First-principles data

HSE06 + transition-state theory with a kT/h prefactor run on O vacancy near the interface of SiO2 on the polar faces of Al0.25Ga0.75N, 1.0 Å into the amorphous SiO2 from interface 1, the metal face, (0001), of Al0.25Ga0.75N against SiO2, total charge +2, reaction: H in the O vacancy + H on a nearby anion → the vacancy + H2 (remark: one path at one site in one model; the H2 is bound to the site; not checked against measurements) finished: log10 of the zero-point-energy-corrected forward reaction frequency in Hz (s⁻¹) at 125 °C = 2.6, log10 of the zero-point-energy-corrected forward reaction frequency in Hz (s⁻¹) at 400 °C = 7.1
rev-vdW-DF2 run on bare (0001)-oriented cobalt surface, ordered monolayer of the carboxylic acid C11H5F17O2 (R-COOH → RCOO* + ½ H2, R = 1H,1H,2H,2H-perfluorodecyl), molecules packed at 3.17 per nm², 1 to a cell (remark: this kind of calculation missed its lab check; such tilts were far too large) finished: chain tilt angle from the surface normal = 40 deg
transition-state theory on RPBE run on Os_1 on Fe(100) (remark: the same calculation in r2SCAN+rVV10 missed its lab check on barriers; the prefactor is assumed, and may be tenfold off) finished: exchange rate per path with a surface atom at 25 °C = 0.047 s⁻¹, exchange rate per path with a surface atom at 100 °C = 28 s⁻¹, exchange rate per path with a surface atom at 250 °C = 40000 s⁻¹, exchange rate per path with a surface atom at 400 °C = 2.3e+06 s⁻¹
r2SCAN on HSE06 geometries run on zincblende silicon carbide, Ir replacing Si (Ir_Si), 3C polytype, charge 0, spin 1/2, about Cs symmetry, nucleus: C with 4 Si at 1.88 to 1.89 Å, 4.77 Å from the atom with the most spin, mean of 2 alike, the 4th highest in isotropic coupling's size of 4 such (remark: probably depends on the cell's size; in a test radical the isotropic part was over 25% off the all-electron value) finished: ¹³C isotropic hyperfine parameter a_iso = 11.0 MHz, axial component b of the carbon-13 hyperfine tensor (A∥ = a + 2b) = 0.60 MHz